Calculated properties

## Cu$_5$Sn in Cmmm, orthorhombic, (100) face, 3.8 Å thick layer
HSE03 results
electron work function: 4.18 eV

## TiTaSi, slab cut parallel to the (100) plane, ~11 Å thick, indexed on the ordered crystal's axes, outermost Ti replaced by Zr
PBEsol results
electron work function: 4.00 eV

## Sc$_2$Zr$_3$Zn$_2$ in R3m, rhombohedral, (11$\bar{2}$0) face, 7.2 Å thick layer
r²SCAN+SOC results
electron work function: 3.85 eV

## Au5Al, (10-10) film, about 13 Å thick ({11-20} on the underlying hexagonal axes), with Hg for the outermost Au
TM results
electron work function: 4.45 eV